DFT results

r2SCAN+rVV10 gives a C atom (in C8H21HfO4; bonded to 3 H and C; C-C 1.52 Å; one of 3 alike) of reacted Hf(OEt)4 (turned into C8H21HfO4 (with H from the slab, on Ru)) on Ru(0001) with 1 ML of H in fcc sites (surface coverage 0.63 nm⁻²) (remark: other products may be lower) a bond distance R(C–H) of 1.09 Å and a Δz above the uppermost heavy atom of the adsorbate-free surface of 4.2 Å.
DFT-r2SCAN predicts that an O atom (bonded to 2 Ga; 2.61 Å from the defect) at an O vacancy holding one H (charge +1; as H on metal; the missing O was bonded to 2 Ga and 1 Zn; nearest metals Ga at 1.7 Å, Ga at 2.2 Å, Zn at 2.7 Å, Ga at 2.9 Å and Ga at 3.5 Å) in amorphous In-Ga-Zn oxide (In:Ga:Zn = 1:4:1) (remark: such values missed their lab check; a learned potential made the glass; the sign means little, as η is near 1) has an oxygen-17 quadrupolar coupling C_Q of 4.82 MHz and a quadrupolar asymmetry parameter η_Q of 0.96.
ωB97M-V//r2SCAN+rVV10 predicts that the etch step *Ti + *OH + HCl(g) → *Ti-Cl + H2O(g) (HCl turning OH into H2O; once the site has reacted with 1 HCl) on bare anatase TiO2 (001) slab (periodic surface cell, 1.28 nm² in area) (remark: not checked against measurements; the surface is metastable, as it has a lower form) has a reactant adsorption energy before reaction (negative means binding) of -0.23 eV.
DFT-r2SCAN gives a Ga atom (neighbours O at 1.87, 1.88, 2.00 and 2.08 Å; H at 1.77 Å; nearest metal Ga at 2.87 Å; 1.77 Å from the defect) at an O vacancy holding two H (charge +2; as one H on metal and a hydroxyl; the missing O was bonded to 3 Ga; nearest metals Ga at 1.8 Å, Ga at 1.8 Å, Ga at 2.3 Å, Ga at 2.9 Å and Ga at 3.3 Å) in glassy Ga2O3 (remark: such values missed their lab check; a learned potential made the glass) a ⁷¹Ga quadrupole coupling C_Q (eQV_zz/h) of -14.8 MHz and a quadrupolar asymmetry parameter η_Q of 0.74.
DFT-r2SCAN predicts that helium trapped by the rhodium vacancy in RhAl intermetallic (Pm-3m, no. 221) (He coordination: 8 Al + 6 Rh) (remark: not checked against measurements) has a ZPE-uncorrected E_bind(He_i–vacancy) with attraction taken as positive of 3.97 eV and an E_b of interstitial He to the vacancy (with ZPE, E_b > 0 for attraction) of 4.00 eV.
DFT-r2SCAN predicts that an N vacancy near the interface of Si3N4 on the polar faces of GaN (1.2 Å into the amorphous Si3N4 from interface 1, the Ga face, (0001), of GaN against Si3N4) (remark: one site in one model; shallow levels aren't counted) has a thermodynamically stable charge state for E_F at the GaN valence band maximum of 3 e and a thermodynamically stable charge state at E_F = E_CBM in GaN of -1 e.
r2SCAN on HSE06 geometries predicts that a pair made of P on the In site and P on the In site (P_In–P_In) in zinc blende InP (charge +1, spin 1/2, about C1 symmetry, nucleus: In with 4 P at 2.54 to 2.59 Å, 6.42 Å from the atom with the most spin) (remark: this charge is never the stable one; the isotropic part lacks core polarization; in a test radical the isotropic part was over 25% off the all-electron value) has a ¹¹⁵In isotropic hyperfine constant of 192 MHz and an axial component of the ¹¹⁵In hyperfine tensor, (A∥ − a_iso)/2 of 8.57 MHz.
r2SCAN+rVV10 predicts that a metal-ferroelectric-metal stack of (111)-oriented Pca2_1 Hf0.5Zr0.5O2 and Ir(111) electrodes at zero bias (6 cation planes thick, ordered alloy, fcc Ir strained to fit the film, abrupt single-domain model, polarization counted from cubic fluorite, with 1/2 O removed and 1/2 N added for each outermost cation at its top interface, polarized toward the top interface, at the interface that the polarization points away from) (remark: not checked against measurements) has an areal density of Zr(film)–Ir(electrode) contacts of 13.3 per nm², a length of the shortest contact between zirconium in the film and iridium in the electrode of 3.06 Å and a mean contact distance d(Zr_film–Ir_electrode) of 3.39 Å.
ωB97X-D3(BJ) predicts that the gas-phase conversion of SnClF to SnF2 via protonolysis by HF with release of HCl has a 298 K reaction entropy at 1 bar of -4.1 J/(mol K) and a ΔZPE_rxn of -4.9 kJ mol⁻¹.
ωB97M-V/SMD//B3LYP-D4 predicts that the cleavage of the Si-C bond of Si(OH)3-C6H5 by water in aqueous solution, with Si(OH)3-C6H5 as a cluster model of a low-k film as made or after a plasma (microsolvated by 3 additional waters, in pure water, direct adduct-free channel) (remark: this method missed its lab check) has a gas-phase ΔE_el part of the activation Gibbs energy at 25 °C of 114.9 kJ mol⁻¹, a continuum solvation correction ΔΔG_solv to the free-energy barrier at 25 °C of 0.9 kJ mol⁻¹, a contribution of the zero-point energy change to the free energy of activation at 25 °C of -0.9 kJ mol⁻¹, a thermal enthalpy component of the free energy barrier at 25 °C of -3.9 kJ mol⁻¹ and a −TΔS‡ at 25 °C of 54.6 kJ mol⁻¹.
LAK on r2SCAN geometries predicts that an O atom (bonded to 1 In, 1 Ga and 1 Zn; 2.99 Å from the defect) at an O vacancy holding one H (charge -1; as H on metal; the missing O was bonded to 1 Ga and 3 Zn; nearest metals Zn at 1.7 Å, Ga at 2.1 Å, Zn at 2.5 Å, Zn at 2.8 Å and In at 2.8 Å) in amorphous 2:1:2 indium-gallium-zinc oxide (remark: such values missed their lab check; a learned potential made the glass; it may ionize in a larger cell; metals trap two of the electrons, and in HSE06 such forms are almost never as stable as charge +1) has an oxygen-17 quadrupolar coupling C_Q of 5.19 MHz.
transition-state theory with Eckart tunneling on ωB97M-V//ωB97X-D3(BJ) predicts that the gas-phase ligand exchange SiH(OCH3)3 + BH3 → SiH2(OCH3)2 + BH2OCH3 (remark: not checked against measurements; overstated, as the saddle lies below the reactants) has a log10 of the high-pressure-limit rate constant (cm³ molecule⁻¹ s⁻¹) at 100 °C of -14.9, a log10 of the high-pressure-limit rate constant (cm³ molecule⁻¹ s⁻¹) at 200 °C of -14.8, a log10 of the high-pressure-limit rate constant (cm³ molecule⁻¹ s⁻¹) at 300 °C of -14.7 and a log10 of the high-pressure-limit rate constant (cm³ molecule⁻¹ s⁻¹) at 400 °C of -14.6.